Computed values

When Li3N3NbSr (#148) is calculated with r2SCAN with spin–orbit coupling, the hole-band spin splitting is 0.00 meV, the spin-splitting parameter α of the valence band is 0.00 eV Å, the spin splitting of the conduction band is 0.00 meV and the spin-splitting coefficient α for conduction electrons is 0.00 eV Å.